DFT results

amorphous InGaZnO4 (cooled at 270 K/ps), O atom (neighbours Ga at 1.83 Å (which has 4 O), In at 2.15 Å (6 O), In at 2.16 Å (5 O); 2.68 Å from the defect) at interstitial H (charge -1; as H on metal; nearest metals Zn at 1.7 Å, In at 1.9 Å, Zn at 2.6 Å, Ga at 2.8 Å and Ga at 3.0 Å) | r²SCAN (remark: such values missed their lab check; a learned potential made the glass; usually not the lowest form at this charge) | oxygen-17 quadrupolar coupling C_Q: 5.32 MHz | electric-field-gradient (EFG) asymmetry η: 0.55
amorphous In-Ga-Zn oxide (In:Ga:Zn = 1:2:1), O atom (bonded to 1 In, 2 Ga and 1 Zn; 2.86 Å from the defect) at interstitial H (charge -1; as a hydroxyl; nearest metals Ga at 2.5 Å, Ga at 2.6 Å, Zn at 2.6 Å, In at 2.8 Å and Ga at 2.8 Å) | LAK on r²SCAN geometries (remark: such values missed their lab check; a learned potential made the glass; it may ionize in a larger cell; metals trap two of the electrons, and in HSE06 such forms are almost never as stable as charge +1) | oxygen-17 quadrupolar coupling C_Q: 1.56 MHz
amorphous In-Zn mixed oxide with a molar In-to-Zn ratio of 1:3, O atom (bonded to 3 In and 1 Zn; 3.59 Å from the defect) at an O vacancy holding one H (charge -1; as H on metal; the missing O was bonded to 1 In and 3 Zn; nearest metals Zn at 2.0 Å, Zn at 2.1 Å, Zn at 2.4 Å, In at 2.5 Å and Zn at 3.1 Å) | LAK on r²SCAN geometries (remark: such values missed their lab check; a learned potential made the glass; it may ionize in a larger cell; metals trap two of the electrons, and in HSE06 such forms are almost never as stable as charge +1; includes a lasting rearrangement of the glass) | oxygen-17 quadrupolar coupling C_Q: 2.82 MHz
In2O3 in the amorphous state, O atom (bonded to 4 In; 3.29 Å from the defect) at an O vacancy (charge 0; the missing O was bonded to 3 In; nearest metals In at 1.5 Å, In at 2.0 Å, In at 2.3 Å, In at 3.4 Å and In at 3.6 Å) | HSE06 on r²SCAN geometries (remark: such values missed their lab check; a learned potential made the glass; it may ionize in a larger cell) | oxygen-17 quadrupolar coupling C_Q: 1.09 MHz
amorphous 4:1:1 indium-gallium-zinc oxide, O atom (bonded to 1 In, 1 Ga and 1 Zn; to 3 In and 1 Ga without the defect; 2.33 Å from the defect) at an O vacancy holding one H (charge -1; as H on metal; the missing O was bonded to 3 In and 1 Ga; nearest metals In at 1.6 Å, In at 1.7 Å, In at 2.5 Å, In at 3.3 Å and In at 3.4 Å) | HSE06 on r²SCAN geometries (remark: such values missed their lab check; a learned potential made the glass; it may ionize in a larger cell; metals trap two of the electrons, and in HSE06 such forms are almost never as stable as charge +1) | oxygen-17 quadrupolar coupling C_Q: 2.94 MHz
amorphous Ga2O3, O atom (bonded to 3 Ga at 1.82 to 1.91 Å) (the higher in coupling of 2 such), defect-free, quenched sample 2 | LAK on r²SCAN geometries (remark: such values missed their lab check; a learned potential made the glass) | oxygen-17 quadrupolar coupling C_Q: 4.78 MHz
amorphous In-Ga-Zn oxide (In:Ga:Zn = 1:4:1), O atom (bonded to 2 Ga and 1 Zn; 3.96 Å from the defect) at interstitial H (charge -1; as H on metal; nearest metals Ga at 1.6 Å, Ga at 2.5 Å, In at 2.7 Å, Ga at 2.9 Å and Ga at 3.4 Å) | LAK on r²SCAN geometries (remark: such values missed their lab check; a learned potential made the glass; usually not the lowest form at this charge) | oxygen-17 quadrupolar coupling C_Q: 4.38 MHz
amorphous In-Ga mixed oxide with a molar In-to-Ga ratio of 3:1, O atom (neighbours Ga at 1.83 Å (which has 4 O), In at 2.10 Å (5 O), In at 2.13 Å (5 O); 3.0 Å from the defect) at an O vacancy holding one H (charge +1; as H on metal; the missing O was bonded to 3 In and 1 Ga; nearest metals Ga at 1.7 Å, In at 2.2 Å, In at 2.5 Å, Ga at 3.3 Å and In at 3.4 Å) | r²SCAN (remark: such values missed their lab check; a learned potential made the glass) | oxygen-17 quadrupolar coupling C_Q: 4.60 MHz | electric-field-gradient (EFG) asymmetry η: 0.31
amorphous 1:3:6 indium-gallium-zinc oxide, O atom (bonded to 2 Ga and 2 Zn at 1.85 to 2.16 Å), defect-free, melt-quenched sample 4 | r²SCAN with semicore states (remark: such values missed their lab check; a learned potential made the glass; the sign means little, as η is near 1) | oxygen-17 quadrupolar coupling C_Q: -3.59 MHz
amorphous 1:3:2 indium-gallium-zinc oxide, O atom (bonded to 3 Ga; 2.92 Å from the defect) at an O vacancy holding one H (charge +1; as H on metal; the missing O was bonded to 1 In and 2 Ga; nearest metals Ga at 1.8 Å, In at 2.1 Å, Ga at 2.8 Å, Ga at 3.2 Å and Ga at 3.2 Å) | HSE06 on r²SCAN geometries (remark: such values missed their lab check; a learned potential made the glass) | oxygen-17 quadrupolar coupling C_Q: 5.27 MHz
amorphous 1:1:4 indium-gallium-zinc oxide, O atom (bonded to 2 In and 2 Zn; 3.61 Å from the defect) at interstitial H (charge -1; as a hydroxyl; nearest metals Ga at 2.5 Å, Zn at 2.6 Å, Zn at 2.6 Å, In at 2.6 Å and Zn at 2.7 Å) | r²SCAN (remark: such values missed their lab check; a learned potential made the glass; it may ionize in a larger cell; metals trap two of the electrons, and in HSE06 such forms are almost never as stable as charge +1) | oxygen-17 quadrupolar coupling C_Q: 1.86 MHz | electric-field-gradient (EFG) asymmetry η: 0.54
amorphous 4:2:3 indium-gallium-zinc oxide, O atom (bonded to 1 In and 2 Ga; 2.84 Å from the defect) at an O vacancy holding one H (charge +1; as H on metal; the missing O was bonded to 2 In and 2 Zn; nearest metals In at 2.0 Å, Zn at 2.2 Å, In at 2.3 Å, Zn at 2.6 Å and In at 3.4 Å) | r²SCAN (remark: such values missed their lab check; a learned potential made the glass) | oxygen-17 quadrupolar coupling C_Q: 5.86 MHz | electric-field-gradient (EFG) asymmetry η: 0.60
amorphous In-Ga-Zn oxide (In:Ga:Zn = 10:1:1), O atom (bonded to 4 In; 3.55 Å from the defect) at an O vacancy holding one H (charge -1; as H on metal; the missing O was bonded to 3 In; nearest metals Ga at 1.6 Å, In at 2.1 Å, In at 2.1 Å, In at 2.2 Å and In at 3.9 Å) | HSE06 on r²SCAN geometries (remark: such values missed their lab check; a learned potential made the glass; it may ionize in a larger cell; metals trap two of the electrons, and in HSE06 such forms are almost never as stable as charge +1) | oxygen-17 quadrupolar coupling C_Q: 2.73 MHz
amorphous In-Ga mixed oxide with a molar In-to-Ga ratio of 2:1, O atom (bonded to 2 In and 1 Ga; 3.33 Å from the defect) (the higher in coupling of 2 such) at an O vacancy holding two H (charge +2; as one H on metal and a hydroxyl; the missing O was bonded to 3 In and 1 Ga; nearest metals In at 2.1 Å, Ga at 2.1 Å, In at 2.4 Å, In at 2.6 Å and In at 3.3 Å) | HSE06 on r²SCAN geometries (remark: such values missed their lab check; a learned potential made the glass) | oxygen-17 quadrupolar coupling C_Q: 5.78 MHz
amorphous In-Zn mixed oxide with a molar In-to-Zn ratio of 1:1, O atom (bonded to 1 In and 2 Zn at 1.90 to 2.16 Å), defect-free, melt-quenched sample 4 | HSE06 on r²SCAN geometries (remark: such values missed their lab check; a learned potential made the glass) | oxygen-17 quadrupolar coupling C_Q: -2.92 MHz